YSc5Cu6 (Immm) by r²SCAN → elastic stiffness constant C11 147 GPa, elastic stiffness constant C12 68.2 GPa, elastic stiffness constant C13 59.8 GPa, elastic stiffness constant C22 138 GPa, elastic stiffness constant C23 67.6 GPa, elastic stiffness constant C33 142 GPa